Computed values

| Crystal | Space group | Case | Method | Remark | Uniaxial stress, positive in tension [GPa] |
|---|---|---|---|---|---|
| In4AlN4As | R3m | +2.4% uniaxial strain along [0001], other dimensions held | r²SCAN | - | 5.366 |
| AlGa6La | P4/mmm | uniaxial ε_[110] = +3%, ε⊥ = 0 | GGA-PBEsol | - | 2.244 |
| S6Si5 | C2/m | [100] axis strained uniaxially by +1.6% | r²SCAN | doubtful | 0.488 |
| ordered Mo0.5W0.5O3 | P4mm | [110] axis strained uniaxially by -1.6% | GGA-PBEsol | - | -7.517 |
| KLiO2Zn | C2/m | [001] axis strained uniaxially by +2.4% | GGA-PBEsol | - | 2.444 |
| La3Sb5Ti | P6_3/mcm | [11-20] axis strained uniaxially by -3% | GGA-PBEsol | - | -3.226 |
| PtSn4-type IrSn4 | - | [001] axis strained uniaxially by +1% | r²SCAN | - | 1.304 |
| C10H18Br2N4S2Sn | P-1 | [010] axis strained uniaxially by -2.4% | rVV10 | - | -0.603 |
| Ac2HfN2S2 | I4/mmm | -1.5% uniaxial strain along [001] | SevenNet-l3i5+D3(BJ) (machine-learned potential) | - | -3.611 |
| C24H56BiI9N4 | P-1 | [010] axis strained uniaxially by +3% | HSE06 | doubtful: the cell may not be fully relaxed | 0.103 |
| C15 Cr2Ti | - | [111] axis strained uniaxially by -2.4% | r²SCAN | - | -5.215 |
| Ba2IrNiZn6 | R-3m | [1-100] axis strained uniaxially by +1% | PET-OMat-S (machine-learned potential) | - | 0.451 |